surface reaction HCOOH_ads → CHOH_ads + O_ads on Mo(110) with 10.7 × 10¹⁴ cm⁻² of preadsorbed CO, in-plane cell area 1.12 nm² by rev-vdW-DF2 (remark: this method missed its lab check on clean surfaces' barriers; any barrier to entering the layer is left out) -> energy of the transition state relative to the gas-phase reactant 0.06 eV
the reaction Ru(EtCp)2* → Ru(EtCp)* + (EtCp)* on Ru(10-15) precovered with 11.8 H per nm², 1.69 nm² cell by r²SCAN+rVV10//rev-vdW-DF2 (remark: the same calculation in rev-vdW-DF2 missed its lab check on clean surfaces' barriers) -> energy of the transition state relative to the gas-phase reactant -1.73 eV, energy of the transition state less that on the clean surface, both relative to the gas 1.84 eV